Computed values

## wurtzite AlN (P6₃mc), V_{N}–Ge_{Al} center, spin-polarized, total moment 0 μB at charge state 0 and 1 μB at charge state -1, not the lowest-energy structure but a metastable one at charge state 0
DD-r²SCAN results
remark: one charge is never the lowest (negative U)
mass-weighted structural difference ΔQ = (Σ m_i ΔR_i²)^½ between charge states 0 and -1: 1.56 amu^½ Å
peak atomic displacement for the 0/-1 charge-state pair: 0.17 Å

## diamond (C), Nb_{C}, spin-polarized, total moment 0 μB at charge state +1 and 1 μB at charge state 0
HSE results
mass-weighted structural difference ΔQ = (Σ m_i ΔR_i²)^½ between charge states +1 and 0: 5.18 amu^½ Å
peak atomic displacement for the +1/0 charge-state pair: 0.50 Å

## β-Si₃N₄ (P6₃/m), C_{Si}, spin-polarized, total moment 1 μB at charge state +1 and 0 μB at charge state 0
DD-r²SCAN results
mass-weighted structural difference ΔQ = (Σ m_i ΔR_i²)^½ between charge states +1 and 0: 3.90 amu^½ Å
peak atomic displacement for the +1/0 charge-state pair: 0.68 Å

## alpha-GaN, Cd_{Ga}–Ca_{Ga} center, spin-polarized, total moment 1 μB at charge state +1 and 0 μB at charge state 0
DD-r²SCAN results
remark: the spin is unsure; may be a broken-symmetry spin state
mass-weighted structural difference ΔQ = (Σ m_i ΔR_i²)^½ between charge states +1 and 0: 1.35 amu^½ Å
peak atomic displacement for the +1/0 charge-state pair: 0.07 Å

## 4H-SiC, H interstitial neighboring substitutional vanadium on the Si site, Si(k) site, total magnetization 0 μ_B (q = +2) and 1 μ_B (q = +1)
DD-r²SCAN results
mass-weighted structural difference ΔQ = (Σ m_i ΔR_i²)^½ between charge states +2 and +1: 1.38 amu^½ Å
peak atomic displacement for the +2/+1 charge-state pair: 0.28 Å

## A-La₂O₃, Cr_{La}, spin-polarized, total moment 3 μB at charge state 0 and 4 μB at charge state -1
r²SCAN results
mass-weighted structural difference ΔQ = (Σ m_i ΔR_i²)^½ between charge states 0 and -1: 9.09 amu^½ Å
peak atomic displacement for the 0/-1 charge-state pair: 0.90 Å

## α-quartz SiO₂ (P3₂21), P_{Si}–C_{O} center, spin-polarized, total moment 0 μB at charge state +3 and 1 μB at charge state +2
DD-r²SCAN results
remark: one charge is never the lowest (negative U); the pair isn't bound at some charges; an unsure charge correction
mass-weighted structural difference ΔQ = (Σ m_i ΔR_i²)^½ between charge states +3 and +2: 10.11 amu^½ Å
peak atomic displacement for the +3/+2 charge-state pair: 0.87 Å

## c-BN, Co_{B}, spin-polarized, total moment 1 μB at charge state +1 and 2 μB at charge state 0
HISS results
mass-weighted structural difference ΔQ = (Σ m_i ΔR_i²)^½ between charge states +1 and 0: 0.77 amu^½ Å
peak atomic displacement for the +1/0 charge-state pair: 0.10 Å

## zincite (ZnO), As_{O}, spin-polarized, total moment 0 μB at charge state +5 and 1 μB at charge state +4, not the lowest-energy structure but a metastable one at charge state +5
r²SCAN results
remark: it has rearranged away from the named sites; one charge is never the lowest (negative U); the same atoms are lower as another defect; an unsure charge correction
mass-weighted structural difference ΔQ = (Σ m_i ΔR_i²)^½ between charge states +5 and +4: 12.54 amu^½ Å
peak atomic displacement for the +5/+4 charge-state pair: 1.18 Å

## tetragonal SrTiO₃ (I4/mcm), Cu_{Ti}, spin-polarized, total moment 1 μB at charge state +2 and 0 μB at charge state +1
r²SCAN results
remark: depends on the cell's size; may include a distortion of the host itself
mass-weighted structural difference ΔQ = (Σ m_i ΔR_i²)^½ between charge states +2 and +1: 2.49 amu^½ Å
peak atomic displacement for the +2/+1 charge-state pair: 0.12 Å

## zinc-blende SiGe (F-43m), Cu on Si's site, an ordered alloy, net spin 1 μB at charge -2 and 0 μB at charge -3
r²SCAN results
remark: one charge would lose its carrier to a band
mass-weighted structural difference ΔQ = (Σ m_i ΔR_i²)^½ between charge states -2 and -3: 1.77 amu^½ Å
peak atomic displacement for the -2/-3 charge-state pair: 0.07 Å

## monoclinic ZrO2 (P21/c), Tc on Zr's site, net spin 2 μB at charge -1 and 1 μB at charge -2
r²SCAN results
remark: the spin is unsure
mass-weighted structural difference ΔQ = (Σ m_i ΔR_i²)^½ between charge states -1 and -2: 1.52 amu^½ Å
peak atomic displacement for the -1/-2 charge-state pair: 0.11 Å

## W on Si's site near the interface of Si4O5N2 on Si(001), 1.4 Å into the amorphous Si4O5N2 from interface 2, at a site bonded to 1 N + 3 O
HSE results
remark: one site in one model; includes a wider rearrangement of the stack; its rebonding leaves an atom further out short of a bond; this method missed its lab check; includes rebonding
mass-weighted atomic displacement on charge capture or emission, ΔQ (0/-1): 9.5 amu^½ Å

## ordered Hf₀.₅Zr₀.₅O₂ (Pc), C_{O}, on the O sublattice with 2 Hf and 2 Zr neighbours, average bond length 2.19 Å, total magnetization 1 μB for q = +5 and 0 μB for q = +4
DD-r²SCAN results
remark: it has rearranged away from the named sites; one charge is never the lowest (negative U); an unsure charge correction; a lower structure may be missing
mass-weighted structural difference ΔQ = (Σ m_i ΔR_i²)^½ between charge states +5 and +4: 2.37 amu^½ Å
peak atomic displacement for the +5/+4 charge-state pair: 0.21 Å

## rutile SnO2 (P42/mnm), Ga on Sn's site, net spin 1 μB at charge 0 and 0 μB at charge -1
r²SCAN results
mass-weighted structural difference ΔQ = (Σ m_i ΔR_i²)^½ between charge states 0 and -1: 0.54 amu^½ Å
peak atomic displacement for the 0/-1 charge-state pair: 0.01 Å

## 2H-WSe₂, N_{Se}, spin-polarized, total moment 1 μB at charge state 0 and 0 μB at charge state -1
DD-r²SCAN results
mass-weighted structural difference ΔQ = (Σ m_i ΔR_i²)^½ between charge states 0 and -1: 0.75 amu^½ Å
peak atomic displacement for the 0/-1 charge-state pair: 0.04 Å

## orthorhombic HfO₂ (Pca2₁), In_{Hf}, spin-polarized, total moment 0 μB at charge state -1 and 1 μB at charge state -2
r²SCAN results
remark: one charge is never the lowest (negative U); one charge would lose its carrier to a band
mass-weighted structural difference ΔQ = (Σ m_i ΔR_i²)^½ between charge states -1 and -2: 1.56 amu^½ Å
peak atomic displacement for the -1/-2 charge-state pair: 0.16 Å

## α-Al2O3 (R-3c), Hf on Al's site next to interstitial H, net spin 0 μB at charge +2 and 1 μB at charge +1, in a metastable form at charge +1
r²SCAN results
remark: one charge is never the lowest (negative U); the pair isn't bound at some charges
mass-weighted structural difference ΔQ = (Σ m_i ΔR_i²)^½ between charge states +2 and +1: 1.27 amu^½ Å
peak atomic displacement for the +2/+1 charge-state pair: 0.11 Å

## interstitial H defect in the near-interface region of an amorphous Al₂O₃/bixbyite In₂O₃(001) stack, bixbyite In₂O₃, d = 2.1 Å from interface 1, coordinated by 1 O for q = +1 and by 1 In for q = -1
HSE results
remark: one site in one model; one charge is only metastable; its depth differs with its charge; this method missed its lab check; includes rebonding
mass-weighted atomic displacement on charge capture or emission, ΔQ (+1/0): 5.4 amu^½ Å

## vacant indium site near the boundary between the Al₂O₃ overlayer and arsenic-terminated In₀.₅Ga₀.₅As(001), in In₀.₅Ga₀.₅As, 2.3 Å off interface 2, lower face (001) of In₀.₅Ga₀.₅As terminated by As against Al₂O₃, bonded to 4 As
HSE results
remark: one site in one model; one charge is only metastable; the defect moves or rebonds away from this site; includes a wider rearrangement of the stack; this method missed its lab check; includes rebonding
mass-weighted atomic displacement on charge capture or emission, ΔQ (+1/-2): 26.9 amu^½ Å

## interstitial H near the interface of amorphous SiO2 on β-Ga2O3(-201), 1.6 Å into the amorphous SiO2 from interface 2, bonded to 1 O at charge +1, bonded to 1 Ga at charge -1
HSE results
remark: one site in one model; not converged with the cell's size; its depth differs with its charge; this method missed its lab check; includes rebonding
mass-weighted atomic displacement on charge capture or emission, ΔQ (+1/-1): 22.5 amu^½ Å

## HfSiO4 (I41/amd), Zn on Hf's site, net spin 1 μB at charge -1 and 0 μB at charge -2
HSE results
remark: one charge is never the lowest (negative U)
mass-weighted structural difference ΔQ = (Σ m_i ΔR_i²)^½ between charge states -1 and -2: 2.85 amu^½ Å
peak atomic displacement for the -1/-2 charge-state pair: 0.19 Å

## anatase TiO2 (I41/amd), Cr on Ti's site, net spin 2 μB at charge 0 and 3 μB at charge -1
HISS results
mass-weighted structural difference ΔQ = (Σ m_i ΔR_i²)^½ between charge states 0 and -1: 1.72 amu^½ Å
peak atomic displacement for the 0/-1 charge-state pair: 0.14 Å